{"formula": "amorphous SiO2 with 4.1 OH/nm²", "case": "band of the bend of OH bonded to Si (mixed with the Si-O stretch of OH bonded to Si; motion of the slab's own bonds; the 3rd highest in wavenumber of 3 such; 2 modes per cell) at the reacting site before the step O-H* + SiMe3(NC4H8) → O-SiMe2(NC4H8)* + CH4, simulation cell of 1.5 nm²", "xc": "r2SCAN+rVV10", "remark": "one small patch, and a learned potential made the glass", "share of the named motion in the band [%]": 59}
{"formula": "amorphous InGaZnO4 with 6.9 OH/nm²", "case": "band of the twist of CH2 bonded to C and N (mixed with the rock of CH3 bonded to C; the lower in wavenumber of 2 such; one mode per cell) at the reacting site before the step O-H* + O-SiH2(NEt2)* → (O)2SiH2* + HNEt2 (earlier: SiH2(NEt2)2 binds at O-H and loses NEt2 as HNEt2), simulation cell of 1.2 nm²", "xc": "r2SCAN+rVV10", "remark": "one small patch, and a learned potential made the glass", "share of the named motion in the band [%]": 78}
{"formula": "Ir(111) with a (2×2) O adlayer at quarter-monolayer coverage in fcc hollows", "case": "band of the scissor of CH2 bonded to C and Ir (mixed with the antisymmetric deformation of CH3 bonded to Pt; one mode per cell) at the reacting site after the step Pt(MeCp)Me3 → C9H15Pt* + H* (Pt(MeCp)Me3 dissociates at a C-H bond of the ring's methyl), simulation cell of 1.0 nm²", "xc": "r2SCAN+rVV10", "remark": "the product may have lower forms", "share of the named motion in the band [%]": 38}
{"formula": "amorphous HfO2 with 6.7 OH per nm²", "case": "band of the bend of OH bonded to two Hf (mixed with the symmetric Hf-O stretch of OH bonded to two Hf; the 5th highest in wavenumber of 5 such; 2 modes per cell) at the reacting site before the step O-H* + MoO2Cl2 → O-MoO2Cl* + HCl, 1.2 nm² cell", "xc": "r2SCAN+rVV10", "remark": "one small patch, and a learned potential made the glass; less sure, as it couples to atoms that were held", "share of the named motion in the band [%]": 68}
{"formula": "Si(100)-(2×1):H with one H bonded to each Si of every dimer", "case": "band of the rock of CH2 bonded to two C (mixed with the rock of CH3 bonded to C; one mode per cell) at the reacting site after the step Si-H* + Ru(EtCp)(dmpd) → Si-Ru(EtCp)* + Hdmpd (dmpd = 2,4-dimethylpentadienyl), simulation cell of 1.2 nm²", "xc": "r2SCAN+rVV10", "remark": "the product may have lower forms", "share of the named motion in the band [%]": 47}
{"formula": "β-Si3N4(0001) with 6.0 OH and 6.0 NH per nm²", "case": "band of the bend of OH bonded to Si (mixed with the Si-O stretch of OH bonded to Si; the lower in wavenumber of 2 such; one mode per cell) at the reacting site after the step O-H* + HfCl4 → O-HfCl3* + HCl, 1.5 nm² cell", "xc": "r2SCAN+rVV10", "remark": "the product may have lower forms", "share of the named motion in the band [%]": 48}
{"formula": "bare Ru(0001)", "case": "band of the rock of CH3 bonded to N (mixed with the antisymmetric N-C stretch of CH3 bonded to N; the 3rd highest in wavenumber of 3 such; 2 modes per cell) at the reacting site before the step NMe2* → MeN=CH2* + H* (earlier: NMe2 is adsorbed alone), 1.0 nm² cell", "xc": "r2SCAN+rVV10", "share of the named motion in the band [%]": 69}
{"formula": "hydroxylated α-Al2O3(1-102) (4.1 terminal OH/nm², 4.1 bridging OH/nm²)", "case": "band of the rock of CH3 bonded to Si (the highest in wavenumber of 3 such; 3 modes per cell) at the reacting site after the step O-H* + SiMe3(NMe2) → O-SiMe3* + HNMe2, simulation cell of 1.2 nm²", "xc": "r2SCAN+rVV10", "remark": "the product may have lower forms", "share of the named motion in the band [%]": 78}